DFT results

Formula & Space group & Case & Theory & Calculated band gap [eV] & lab value \\
\hline
SrAlP & P4/nmm & on the lattice of SrSnP & r²SCAN & 0.0 & - \\
ordered Si0.5Ge0.5 & Ama2 & +1.6% uniaxial strain along [100], other dimensions held & GGA-PBEsol & 0.3 & Si0.5Ge0.5 (alloy, amorphous): optical gap = 1.45 eV (film, hydrogenated a-Si,Ge:H, about 50 at.% Ge, glow discharge, Tauc plot) \\
Cu5 Pt1 & Pmmm & - & GGA-PBE & 0.0 & - \\
La1 N3 O6 & R3m & - & GGA-PBE & 2.2 & - \\